At the r2SCAN level, NbON (P1, triclinic) shows a Pugh ratio (K/G) of 2.08, a longitudinal elastic wave velocity (vl) of 8.08 km s⁻¹, a S-wave velocity VS of 4.38 km s⁻¹, a Debye-averaged speed of sound of 4.88 km s⁻¹, a θ_Debye of 659 K and a glass limit of κ_lat of 1.9 W m⁻¹ K⁻¹.
At the r2SCAN level, Y₄Ni₂GaGe₄ (C2/m, monoclinic) (remark: metallic, and in good metals electrons carry most of the heat) shows a Pugh ratio (K/G) of 1.61, a longitudinal elastic wave velocity (vl) of 5.20 km s⁻¹, a S-wave velocity VS of 3.03 km s⁻¹, a Debye-averaged speed of sound of 3.36 km s⁻¹, a θ_Debye of 373 K and a glass limit of κ_lat of 0.87 W m⁻¹ K⁻¹.
At the r2SCAN level, ZrNb₂Al₅ (I4/mmm, tetragonal) (remark: metallic, and in good metals electrons carry most of the heat) shows a Pugh ratio (K/G) of 1.70, a longitudinal elastic wave velocity (vl) of 6.75 km s⁻¹, a S-wave velocity VS of 3.87 km s⁻¹, a Debye-averaged speed of sound of 4.30 km s⁻¹, a θ_Debye of 499 K and a glass limit of κ_lat of 1.2 W m⁻¹ K⁻¹.
At the r2SCAN level, Pd14InSb (P4/mmm) (remark: metallic, and in good metals electrons carry most of the heat) shows a Pugh ratio (K/G) of 3.94, a longitudinal elastic wave velocity (vl) of 4.49 km s⁻¹, a S-wave velocity VS of 1.95 km s⁻¹, a Debye-averaged speed of sound of 2.21 km s⁻¹, a θ_Debye of 264 K and a glass limit of κ_lat of 0.75 W m⁻¹ K⁻¹.
According to r2SCAN, Rb2SrCeO4 (P2/m) has a Pugh ratio (K/G) of 1.86, a longitudinal elastic wave velocity (vl) of 4.85 km s⁻¹, a S-wave velocity VS of 2.72 km s⁻¹, a Debye-averaged speed of sound of 3.02 km s⁻¹, a θ_Debye of 339 K and a glass limit of κ_lat of 0.81 W m⁻¹ K⁻¹.
According to r2SCAN, Ca₇Ge₃N₂ (Cmmm, orthorhombic) (remark: metallic, and in good metals electrons carry most of the heat) has a Pugh ratio (K/G) of 1.37, a longitudinal elastic wave velocity (vl) of 5.66 km s⁻¹, a S-wave velocity VS of 3.44 km s⁻¹, a Debye-averaged speed of sound of 3.80 km s⁻¹, a θ_Debye of 403 K and a glass limit of κ_lat of 0.88 W m⁻¹ K⁻¹.
At the r2SCAN+U level, Fe₃Ge₂O₈ (P2₁/c, monoclinic) shows a Pugh ratio (K/G) of 2.06, a longitudinal elastic wave velocity (vl) of 6.80 km s⁻¹, a S-wave velocity VS of 3.69 km s⁻¹, a Debye-averaged speed of sound of 4.12 km s⁻¹, a θ_Debye of 549 K and a glass limit of κ_lat of 1.6 W m⁻¹ K⁻¹.
At the r2SCAN level, GaRhTaO6 (P42nm) shows a Pugh ratio (K/G) of 2.71, a longitudinal elastic wave velocity (vl) of 6.78 km s⁻¹, a S-wave velocity VS of 3.37 km s⁻¹, a Debye-averaged speed of sound of 3.78 km s⁻¹, a θ_Debye of 510 K and a glass limit of κ_lat of 1.5 W m⁻¹ K⁻¹.
At the r2SCAN level, HfVMn (Imma, orthorhombic) (remark: metallic, and in good metals electrons carry most of the heat) shows a Pugh ratio (K/G) of 1.60, a longitudinal elastic wave velocity (vl) of 4.61 km s⁻¹, a S-wave velocity VS of 2.69 km s⁻¹, a Debye-averaged speed of sound of 2.99 km s⁻¹, a θ_Debye of 353 K and a glass limit of κ_lat of 0.88 W m⁻¹ K⁻¹.
At the r2SCAN level, NbVRu (P4/nmm, tetragonal) (remark: metallic, and in good metals electrons carry most of the heat) shows a Pugh ratio (K/G) of 4.09, a longitudinal elastic wave velocity (vl) of 5.75 km s⁻¹, a S-wave velocity VS of 2.47 km s⁻¹, a Debye-averaged speed of sound of 2.79 km s⁻¹, a θ_Debye of 337 K and a glass limit of κ_lat of 0.98 W m⁻¹ K⁻¹.
At the r2SCAN+U level, SrZnMn(PO₄)₂ (P1̄, triclinic) shows a Pugh ratio (K/G) of 2.14, a longitudinal elastic wave velocity (vl) of 5.73 km s⁻¹, a S-wave velocity VS of 3.07 km s⁻¹, a Debye-averaged speed of sound of 3.43 km s⁻¹, a θ_Debye of 443 K and a glass limit of κ_lat of 1.2 W m⁻¹ K⁻¹.
According to r2SCAN, ScPdAuGa (F4̄3m, cubic) (remark: metallic, and in good metals electrons carry most of the heat) has a Pugh ratio (K/G) of 10.0, a longitudinal elastic wave velocity (vl) of 3.77 km s⁻¹, a S-wave velocity VS of 1.12 km s⁻¹, a Debye-averaged speed of sound of 1.28 km s⁻¹, a θ_Debye of 148 K and a glass limit of κ_lat of 0.51 W m⁻¹ K⁻¹.
At the r2SCAN+U level, VO(H₂PO₄)₂ (P4/ncc, tetragonal) shows a Pugh ratio (K/G) of 1.47, a longitudinal elastic wave velocity (vl) of 5.86 km s⁻¹, a S-wave velocity VS of 3.50 km s⁻¹, a Debye-averaged speed of sound of 3.87 km s⁻¹, a θ_Debye of 537 K and a glass limit of κ_lat of 1.6 W m⁻¹ K⁻¹.
At the r2SCAN level, Na₃TeF (Pm3̄m, cubic) shows a Pugh ratio (K/G) of 1.40, a longitudinal elastic wave velocity (vl) of 4.28 km s⁻¹, a S-wave velocity VS of 2.59 km s⁻¹, a Debye-averaged speed of sound of 2.86 km s⁻¹, a θ_Debye of 312 K and a glass limit of κ_lat of 0.71 W m⁻¹ K⁻¹.
According to r2SCAN, BiMnIn₂S₆ (P1̄, triclinic) has a Pugh ratio (K/G) of 2.81, a longitudinal elastic wave velocity (vl) of 4.19 km s⁻¹, a S-wave velocity VS of 2.06 km s⁻¹, a Debye-averaged speed of sound of 2.31 km s⁻¹, a θ_Debye of 238 K and a glass limit of κ_lat of 0.55 W m⁻¹ K⁻¹.
At the r2SCAN+rVV10 level, InSb₄Te₇ (P3̄m1, trigonal) (remark: metallic, and in good metals electrons carry most of the heat) shows a Pugh ratio (K/G) of 1.99, a longitudinal elastic wave velocity (vl) of 2.95 km s⁻¹, a S-wave velocity VS of 1.62 km s⁻¹, a Debye-averaged speed of sound of 1.81 km s⁻¹, a θ_Debye of 169 K and a glass limit of κ_lat of 0.34 W m⁻¹ K⁻¹.
According to r2SCAN, K₂Li₂HfSe₄ (C2/m, monoclinic) has a Pugh ratio (K/G) of 1.57, a longitudinal elastic wave velocity (vl) of 3.78 km s⁻¹, a S-wave velocity VS of 2.22 km s⁻¹, a Debye-averaged speed of sound of 2.46 km s⁻¹, a θ_Debye of 253 K and a glass limit of κ_lat of 0.55 W m⁻¹ K⁻¹.
At the r2SCAN level, Sc₄GeC₂Sb (P6̄m2, hexagonal) (remark: metallic, and in good metals electrons carry most of the heat) shows a Pugh ratio (K/G) of 1.55, a longitudinal elastic wave velocity (vl) of 6.48 km s⁻¹, a S-wave velocity VS of 3.82 km s⁻¹, a Debye-averaged speed of sound of 4.23 km s⁻¹, a θ_Debye of 486 K and a glass limit of κ_lat of 1.2 W m⁻¹ K⁻¹.
According to r2SCAN, La₁₂Y₃In (P4/mmm, tetragonal) (remark: metallic, and in good metals electrons carry most of the heat) has a Pugh ratio (K/G) of 1.44, a longitudinal elastic wave velocity (vl) of 3.06 km s⁻¹, a S-wave velocity VS of 1.84 km s⁻¹, a Debye-averaged speed of sound of 2.03 km s⁻¹, a θ_Debye of 182 K and a glass limit of κ_lat of 0.34 W m⁻¹ K⁻¹.
At the r2SCAN level, La₃ScS₆ (Pnnm, orthorhombic) shows a Pugh ratio (K/G) of 2.00, a longitudinal elastic wave velocity (vl) of 5.24 km s⁻¹, a S-wave velocity VS of 2.87 km s⁻¹, a Debye-averaged speed of sound of 3.20 km s⁻¹, a θ_Debye of 332 K and a glass limit of κ_lat of 0.74 W m⁻¹ K⁻¹.
According to r2SCAN, CaMg₃Rh₄ (P4/mmm, tetragonal) (remark: metallic, and in good metals electrons carry most of the heat) has a Pugh ratio (K/G) of 2.04, a longitudinal elastic wave velocity (vl) of 5.12 km s⁻¹, a S-wave velocity VS of 2.79 km s⁻¹, a Debye-averaged speed of sound of 3.11 km s⁻¹, a θ_Debye of 368 K and a glass limit of κ_lat of 0.94 W m⁻¹ K⁻¹.
According to r2SCAN, BaAg₂In₅ (Immm, orthorhombic) (remark: metallic, and in good metals electrons carry most of the heat) has a Pugh ratio (K/G) of 2.09, a longitudinal elastic wave velocity (vl) of 3.33 km s⁻¹, a S-wave velocity VS of 1.80 km s⁻¹, a Debye-averaged speed of sound of 2.01 km s⁻¹, a θ_Debye of 202 K and a glass limit of κ_lat of 0.44 W m⁻¹ K⁻¹.
According to r2SCAN, ZrMn₂Ni₉ (P4/mmm, tetragonal) (remark: metallic, and in good metals electrons carry most of the heat) has a Pugh ratio (K/G) of 2.02, a longitudinal elastic wave velocity (vl) of 5.95 km s⁻¹, a S-wave velocity VS of 3.25 km s⁻¹, a Debye-averaged speed of sound of 3.62 km s⁻¹, a θ_Debye of 474 K and a glass limit of κ_lat of 1.3 W m⁻¹ K⁻¹.
According to r2SCAN, TiV₂Mo₃B₄ (Amm2, orthorhombic) (remark: metallic, and in good metals electrons carry most of the heat) has a Pugh ratio (K/G) of 1.37, a longitudinal elastic wave velocity (vl) of 8.72 km s⁻¹, a S-wave velocity VS of 5.30 km s⁻¹, a Debye-averaged speed of sound of 5.86 km s⁻¹, a θ_Debye of 789 K and a glass limit of κ_lat of 2.2 W m⁻¹ K⁻¹.
At the r2SCAN level, Sc₃CoAg₂ (Cmmm, orthorhombic) (remark: metallic, and in good metals electrons carry most of the heat) shows a Pugh ratio (K/G) of 2.43, a longitudinal elastic wave velocity (vl) of 4.80 km s⁻¹, a S-wave velocity VS of 2.47 km s⁻¹, a Debye-averaged speed of sound of 2.77 km s⁻¹, a θ_Debye of 312 K and a glass limit of κ_lat of 0.77 W m⁻¹ K⁻¹.
At the r2SCAN level, MnNi₅Zn₄ (P4/mmm, tetragonal) (remark: metallic, and in good metals electrons carry most of the heat) shows a Pugh ratio (K/G) of 2.61, a longitudinal elastic wave velocity (vl) of 5.38 km s⁻¹, a S-wave velocity VS of 2.71 km s⁻¹, a Debye-averaged speed of sound of 3.04 km s⁻¹, a θ_Debye of 398 K and a glass limit of κ_lat of 1.2 W m⁻¹ K⁻¹.
According to r2SCAN, Rb2Be(SO4)2·2H2O (P21/c) has a Pugh ratio (K/G) of 2.15, a longitudinal elastic wave velocity (vl) of 4.10 km s⁻¹, a S-wave velocity VS of 2.19 km s⁻¹, a Debye-averaged speed of sound of 2.45 km s⁻¹, a θ_Debye of 309 K and a glass limit of κ_lat of 0.85 W m⁻¹ K⁻¹.
According to r2SCAN, pyrochlore Cd₂Sb₂O₇ has a Pugh ratio (K/G) of 1.90, a longitudinal elastic wave velocity (vl) of 6.56 km s⁻¹, a S-wave velocity VS of 3.65 km s⁻¹, a Debye-averaged speed of sound of 4.06 km s⁻¹, a θ_Debye of 522 K and a glass limit of κ_lat of 1.4 W m⁻¹ K⁻¹.
At the r2SCAN level, Au₃SnSb₂ (I4/mmm, tetragonal) (remark: metallic, and in good metals electrons carry most of the heat) shows a Pugh ratio (K/G) of 3.94, a longitudinal elastic wave velocity (vl) of 3.08 km s⁻¹, a S-wave velocity VS of 1.34 km s⁻¹, a Debye-averaged speed of sound of 1.52 km s⁻¹, a θ_Debye of 158 K and a glass limit of κ_lat of 0.39 W m⁻¹ K⁻¹.
According to r2SCAN, CaRhCuGe₂ (I4̄m2, tetragonal) (remark: metallic, and in good metals electrons carry most of the heat) has a Pugh ratio (K/G) of 2.51, a longitudinal elastic wave velocity (vl) of 4.76 km s⁻¹, a S-wave velocity VS of 2.43 km s⁻¹, a Debye-averaged speed of sound of 2.72 km s⁻¹, a θ_Debye of 311 K and a glass limit of κ_lat of 0.79 W m⁻¹ K⁻¹.
At the r2SCAN level, Mg₂AgIn₈ (P4/mmm, tetragonal) (remark: metallic, and in good metals electrons carry most of the heat) shows a Pugh ratio (K/G) of 6.52, a longitudinal elastic wave velocity (vl) of 2.90 km s⁻¹, a S-wave velocity VS of 1.03 km s⁻¹, a Debye-averaged speed of sound of 1.17 km s⁻¹, a θ_Debye of 121 K and a glass limit of κ_lat of 0.33 W m⁻¹ K⁻¹.
According to r2SCAN+rVV10, AgGaP₂Se₆ (P3̄1c, trigonal) has a Pugh ratio (K/G) of 1.87, a longitudinal elastic wave velocity (vl) of 3.26 km s⁻¹, a S-wave velocity VS of 1.82 km s⁻¹, a Debye-averaged speed of sound of 2.03 km s⁻¹, a θ_Debye of 211 K and a glass limit of κ_lat of 0.47 W m⁻¹ K⁻¹.